DFT results

[r²SCAN] BaNi2GeSn in I4mm, no. 107: density of states N(E) averaged over approximately E_F ± 0.2 eV = 0.616 states/eV per atom
[PBEsol] zinc metastannate (ZnSnO3) in C2/m, no. 12: minimum optical phonon frequency ω_min at the Γ point (imaginary modes negative) = 72.64 cm⁻¹
[PBE] ordered Si0.5Ge0.5 in P6_3/mmc, no. 194: enthalpy of formation = 0.35 eV per atom
[PBE] ordered Sc0.75Al0.25N in Pm, no. 6, +3% [100] uniaxial strain, lateral dimensions fixed: effective mass of electrons = 0.75 m_e
[PBE] ordered Ge0.5Si0.5O2 in Cmmm, no. 65, biaxial ε_∥ = -0.5%, (100) plane: ε(0) = 13.0
[LAK] ordered Sn0.5Si0.5O2 in P2, no. 3: computed minimum direct energy gap = 2.947 eV
[PET-OMAD-S+D3(BJ) (machine-learned potential)] ordered CdS0.125Se0.875 in Pm, no. 6, +4.5% [100]/[001] shear strain: strain energy per atom = 2.080 meV atom⁻¹, shear stress σ_s = 0.547 GPa
[r²SCAN+D4] silver bifluoride (AgHF2) in R-3m, no. 166: average volume per atom = 13.7 Å³ per atom
[PBEsol] HfW2MoSi4 in Pmmm, at 10 GPa: density of states N(E) averaged over approximately E_F ± 0.2 eV = 0.523 states/eV per atom
[PBEsol] SrZn3O4 in R-3m: computed bandgap energy = 1.35 eV
[PBE+U] beta-CoCsO2: magnetic moment = 0.00 μB/atom
[RPBE] Ge3Si in P-3m1, -0.8% uniaxial strain along [0001] (remark: without LO-TO splitting): highest optical phonon frequency at Γ = 377 cm⁻¹
[HSE06@PBE] PdPtSe2S2, ultrathin sheet, uniaxial ε = +0.5% along the shortest lattice translation: computed minimum direct energy gap = 2.330 eV
[PET-OMat-S (machine-learned potential)] Cs2LiTe3 in Cmcm (remark: without LO-TO splitting): highest optical phonon frequency at Γ = 377 cm⁻¹
[PBEsol] PtCo6Fe in P4/mmm, no. 123, (110) plane strained biaxially by +1.5%, remaining dimensions unchanged: magnetic moment = 1.62 μB/atom
[LDA] ordered InSe0.5S0.5 in R3m, no. 160: effective mass of electrons = 0.09 m_e